Computed values

Calculations on Cu (100) covered by t-ZrO₂ (001) with r2SCAN+rVV10 (remark: this method missed its lab check) yield a static dielectric constant κ of the film's parent bulk crystal perpendicular to the interface of 18.1 and a high-frequency relative permittivity ε_∞ of the film's bulk crystal along the interface normal of 4.73.
With r2SCAN+rVV10, we obtain for Fe (110) covered by monoclinic HfZrO₄ (001) (remark: this method missed its lab check) a static dielectric constant κ of the film's parent bulk crystal perpendicular to the interface of 19.9 and a high-frequency relative permittivity ε_∞ of the film's bulk crystal along the interface normal of 4.82.
Calculations on NiSi₂ (111) covered by CaF₂ (111) with r2SCAN+rVV10 (remark: this method missed its lab check) yield a static dielectric constant κ of the film's parent bulk crystal perpendicular to the interface of 7.05 and a high-frequency relative permittivity ε_∞ of the film's bulk crystal along the interface normal of 2.20.
With r2SCAN+rVV10, we obtain for TiAl (101) covered by SiO₂ (101) [P4₁2₁2] (remark: this method missed its lab check) a static dielectric constant κ of the film's parent bulk crystal perpendicular to the interface of 4.01 and a high-frequency relative permittivity ε_∞ of the film's bulk crystal along the interface normal of 2.25.
Calculations on P4/nmm LaOF(001) on Fm-3m Rh(100) with r2SCAN+rVV10 (remark: this method missed its lab check) yield a static dielectric constant κ of the film's parent bulk crystal perpendicular to the interface of 10.7 and a high-frequency relative permittivity ε_∞ of the film's bulk crystal along the interface normal of 3.15.
Calculations on NiAl (110) covered by Lu₂O₃ (110) with r2SCAN+rVV10 (remark: this method missed its lab check) yield a static dielectric constant κ of the film's parent bulk crystal perpendicular to the interface of 11.8 and a high-frequency relative permittivity ε_∞ of the film's bulk crystal along the interface normal of 3.94.
With r2SCAN+rVV10, we obtain for Ir (111) covered by triclinic HfZrO₄ (110) (remark: this method missed its lab check) a static dielectric constant κ of the film's parent bulk crystal perpendicular to the interface of 20.2 and a high-frequency relative permittivity ε_∞ of the film's bulk crystal along the interface normal of 4.84.
Calculations on NiSi (011) covered by monoclinic HfO₂ (101̄) with r2SCAN+rVV10 (remark: this method missed its lab check) yield a static dielectric constant κ of the film's parent bulk crystal perpendicular to the interface of 16.1 and a high-frequency relative permittivity ε_∞ of the film's bulk crystal along the interface normal of 4.43.
With r2SCAN+rVV10, we obtain for P4/nmm LaOBr(001) on P-6m2 WC(10-10) (remark: this method missed its lab check) a static dielectric constant κ of the film's parent bulk crystal perpendicular to the interface of 11.1 and a high-frequency relative permittivity ε_∞ of the film's bulk crystal along the interface normal of 4.27.
Calculations on Pd (100) covered by MgO (100) with r2SCAN+rVV10 (remark: this method missed its lab check) yield a static dielectric constant κ of the film's parent bulk crystal perpendicular to the interface of 9.38 and a high-frequency relative permittivity ε_∞ of the film's bulk crystal along the interface normal of 3.01.
With r2SCAN+rVV10, we obtain for Au (111) covered by Si₂CN₄ (100) (remark: this method missed its lab check) a static dielectric constant κ of the film's parent bulk crystal perpendicular to the interface of 5.17 and a high-frequency relative permittivity ε_∞ of the film's bulk crystal along the interface normal of 2.85.
With r2SCAN+rVV10, we obtain for Fe (110) covered by SiO₂ (100) [P4₁2₁2] (remark: this method missed its lab check) a static dielectric constant κ of the film's parent bulk crystal perpendicular to the interface of 4.10 and a high-frequency relative permittivity ε_∞ of the film's bulk crystal along the interface normal of 2.25.
Calculations on Pt (100) covered by LaOBr (001) with r2SCAN+rVV10 (remark: this method missed its lab check) yield a static dielectric constant κ of the film's parent bulk crystal perpendicular to the interface of 11.1 and a high-frequency relative permittivity ε_∞ of the film's bulk crystal along the interface normal of 4.27.
Calculations on Mo₂N (001) covered by cubic ZrO₂ (111) (distorted by relaxation) with r2SCAN+rVV10 (remark: this method missed its lab check) yield a static dielectric constant κ of the film's parent bulk crystal perpendicular to the interface of 37.8 and a high-frequency relative permittivity ε_∞ of the film's bulk crystal along the interface normal of 5.33.
With r2SCAN+rVV10, we obtain for Ru (0001) covered by Si₂N₂O (110) (remark: this method missed its lab check) a static dielectric constant κ of the film's parent bulk crystal perpendicular to the interface of 5.92 and a high-frequency relative permittivity ε_∞ of the film's bulk crystal along the interface normal of 3.20.
Calculations on NiSi₂ (111) covered by cubic C (111) with r2SCAN+rVV10 (remark: this method missed its lab check) yield a static dielectric constant κ of the film's parent bulk crystal perpendicular to the interface of 5.79 and a high-frequency relative permittivity ε_∞ of the film's bulk crystal along the interface normal of 5.79.